MnNi<sub>3</sub>Na<sub>6</sub>Sb<sub>2</sub>O<sub>12</sub> [P2]; r2SCAN+U; formation energy from the elements -1.78 eV/atom
crednerite (MnCuO<sub>2</sub>), gap: own, wavelength: 248, period: 100, width: 30, height: 150; Meep, on r2SCAN+U; extinction ratio of the wire grid at 248 nm 32.2 dB; WGP transmission T (λ = 248 nm) 45 %